DFT results

Compound & Space group & Case & Functional & Remark & Result \\
\hline
hydrogen adatom layer on the silicon-terminated CoSi₂(111) surface & - & A = 1.12 nm² & optB88-vdW//rev-vdW-DF2 & not checked against measurements; lies above a mixture of thinner and denser layers in rev-vdW-DF2 & mean energy of formation per adsorbate from H₂(g) at 8.1 per nm² -0.23 eV \\
4H-SiC & P63mc & vacancy of C next to a vacancy of C, on the quasi-cubic site of C and the quasi-cubic site of C, net spin 0 μB at charge 0 and 1 μB at charge -1 & HISS & such values missed their lab check & lattice relaxation energy in charge state 0, starting from the relaxed structure of charge state -1 0.55 eV; Huang–Rhys factor S for relaxation in charge state 0 from the geometry of charge state -1 13; 1D effective phonon energy ħΩ, charge 0, 0/-1 CCD 37 meV; lattice relaxation energy in charge state -1, starting from the relaxed structure of charge state 0 0.49 eV; Huang–Rhys factor S for relaxation in charge state -1 from the geometry of charge state 0 12; 1D effective phonon energy ħΩ, charge -1, 0/-1 CCD 36 meV \\
single vacancy at the (210) surface of face-centered cubic iridium & - & bulk-terminated surface & DFT-PBEsol & not checked against measurements; this ideal face wouldn't be stable in equilibrium & energy of formation, E_f, measured from the bulk -0.23 eV \\
product complex for the gas-phase ligand-exchange reaction MoOF₄ + AlI₃ → MoOF₃I + AlFI₂ & - & S = 0 & ωB97M-V//ωB97X-D3(BJ) (ωB97X-V for some structures) & not checked against measurements & H(298 K) − ΣH(free reactants, 298 K) -129.6 kJ mol⁻¹ \\
reduced-density amorphous InGaZnO₄ (ρ = 5.53 g cm⁻³) & - & Zn atom (with a share of the trapped electrons; neighbours O at 1.90 and 1.94 Å; nearest metal Ga at 2.57 Å; 1.44 Å from the defect) at an O vacancy (charge 0; the missing O was bonded to 1 In, 1 Ga and 1 Zn; nearest metals Zn at 1.4 Å, Ga at 1.7 Å, In at 1.9 Å, Zn at 2.8 Å and Zn at 3.4 Å) & DFT (r2SCAN) & not checked against measurements; a learned potential made the glass; with the core hole its sign may differ & ΔEB(Zn 1s, initial state) with respect to the pristine-film Zn average 1.22 eV; initial-state zinc 1s core-electron binding energy minus that of the same atom without the defect 1.27 eV \\
amorphous In-Ga-Zn oxide (In:Ga:Zn = 1:1:2) & - & O atom (bonded to 1 Ga and 2 Zn at 1.83 to 1.98 Å), defect-free, quenched sample 2 & HSE06 on r2SCAN geometries & such values missed their lab check; a learned potential made the glass & nuclear quadrupole coupling constant C_Q of ¹⁷O 4.42 MHz \\
Al/Mo(110) surface alloy with 0.25 ML Al in the top layer & - & - & RPBE & the added element's arrangement is assumed & vacuum work function 4.35 eV \\
Be/Sn co-substituted wurtzite GaN with cation-site fractions of 16.7% Be and 16.7% Sn & - & stress-free, single Ga₃₂Be₈Sn₈N₄₈ special quasirandom structure, lowest-barrier path found without constraints for polarization reversal in 48 formula units & HSE06 on r2SCAN+rVV10 geometries & - & calculated VBM–CBM gap (at the transition state) 2.18 eV \\